Calculated properties

Task: estimate the PBEsol+D3(BJ) result for Cu substituting for Be in Be2Cl3I [Cm] (1 in 12).
Answer: calculated largest gap near EF 4.729 eV and calculated HOMO-LUMO gap 0.292 eV

Q: What does r2SCAN+D3(BJ) give for a P-on-Te substitution (site 2 of 3) in a sheet of Hf₂TaS₃Te₃ (substituted fraction x = 1/9)?
A: The density of states N(E) averaged over approximately EF ± 0.4 eV is 0.316 states/eV per atom.

Q: What does HSE give for the (111) face of Sc₂Ni₆B [Fm-3m] (17.3 Å thick film)?
A: The calculated band gap Eg is 0.0 eV.

Task: estimate the HSE06+D3(BJ) result for Hf₂Se₃Te [Cm].
Answer: calculated largest gap near EF 0.488 eV and calculated HOMO-LUMO gap 0.488 eV

Task: estimate the PET-OMat-S (machine-learned potential) result for CrFe₃Ir₄ [I4/mmm].
Answer: formation energy per atom -0.1 eV/atom

Task: estimate the GGA-PBEsol result for YAu₈Al₂ [C2/m].
Answer: bulk modulus B0 127 GPa

Task: estimate the HSE result for a Sr-on-Ca substitution (site 1 of 2) in Ca₄SnTe₅ [I4/mmm] (12.5% Sr substitution) (remark: doubtful: differences from other cells or methods may come from unequal k-meshes, smearings or other settings).
Answer: calculated largest gap near EF 1.180 eV and calculated HOMO-LUMO gap 1.180 eV

Q: What does HSE06+D3(BJ) give for a Si-on-Se substitution in cinnabar-type mercuric selenide (3.7% Si substitution) (remark: doubtful)?
A: The calculated largest gap near EF is 0.583 eV and the calculated HOMO-LUMO gap is 0.583 eV.
In experiments on undoped HgSe (F-43m), the band gap is 0.0 eV (zero-gap material).

Task: estimate the r2SCAN-L result for MgBeSi2As2P2 [C2].
Answer: calculated band gap Eg 1.3 eV

Task: estimate the GGA-PBEsol result for a Sb-on-S substitution (site 1 of 3) in Cd₂Zn₄S₃Se₃ [P3m1] (substituted fraction x = 1/12) (remark: doubtful: the moment doesn't fit the electron count, so bands are partly filled on this k-mesh).
Answer: total spin magnetic moment of the cell 0.556 μ_B and largest on-site spin moment 0.107 μ_B

Q: What does HSE12 give for MoMnGaC [P-3m1]?
A: The magnetic moment per atom is 0.8 Bohr magnetons per atom.

Task: estimate the DFT-LDA result for a Br-on-Se substitution (next to 2 Mo and 1 W) in a sheet of WMoS₂Se₂ (substituted fraction x = 1/12) (remark: doubtful).
Answer: WF 4.7 eV